{"formula": "ZrIrIn5", "sg": "P4/mmm", "xc": "vdW-DF-cx", "DOS within ~0.4 eV of E_F [states/eV per atom]": 0.450}
{"formula": "Sc4SbTe2S2", "sg": "C2/m", "xc": "r2SCAN", "DOS within ~0.4 eV of E_F [states/eV per atom]": 0.332, "formation energy referenced to the C2/m phases of Sc4SbTe4 and Sc4SbS4 [meV atom⁻¹]": 9.094}